Simulation summary

Compound, Symmetry, System, Functional, Remark, Formation energy [eV]
PdMoP2, P63/mmc, "neutral P vacancy, 32-atom cell, from the pure elements", DFT-r2SCAN, -, 1.73
MgFeIr2, P4/mmm, "neutral Fe-on-Ir antisite, 32-atom cell, from the pure elements", SevenNet-l3i5 (machine-learned potential), -, 0.07
Ba₅LiNb₄O₁₅, R3̄m, "neutral oxygen vacancy (V_O) (site 2 of 3), 25-atom host supercell, chemical potentials taken from the elemental phases", SevenNet-l3i5 (machine-learned potential), -, 5.17
C₈Si₅W₃, Pm, "neutral carbon vacancy (V_C) (site 8 of 8), 64-atom host supercell, chemical potentials taken from the elemental phases", DFT-PBEsol, -, 1.08
Zr6N2O, Pnnm, "neutral O vacancy, 36-atom cell, from the pure elements", DFT-r2SCAN, -, 5.73
C₂SbSc₃, P6₃/mmc, "neutral antimony vacancy (V_Sb), 36-atom host supercell, chemical potentials taken from the elemental phases", DFT-r2SCAN, -, 1.07
In₇P₂Sb₅, Cm, "neutral antimony vacancy (V_Sb) (site 1 of 5), 42-atom host supercell, chemical potentials taken from the elemental phases", DFT-PBEsol, -, 1.82
Ge₂Si, P2₁, "neutral silicon vacancy (V_Si) (site 1 of 2), Si-rich case, periodic cell with 24 atoms", mBEEF, doubtful: it includes the strain energy of another functional's geometry, 2.51
YSc2RhAl3Si2, Amm2, "neutral Rh vacancy, 36-atom cell, from the pure elements", SCAN+rVV10, doubtful: it includes the strain energy of another functional's geometry, 4.13
C₂Hf₂N₅Ti₅, P1̄, "neutral nitrogen vacancy (V_N) (next to 3 Hf and 3 Ti), 28-atom host supercell, chemical potentials taken from the elemental phases", DFT-HSE06, doubtful: it includes the strain energy of another functional's geometry, 2.95
BaIrSbO6, P312, "neutral H interstitial, 27-atom cell, from the pure elements", DFT (LDA), doubtful: it includes the strain energy of another functional's geometry, -0.93
Y2In3Al3N8, P-4, "neutral In-on-Al antisite (site 1 of 2), 32-atom cell, from the pure elements", LAK, doubtful: it includes the strain energy of another functional's geometry, 3.21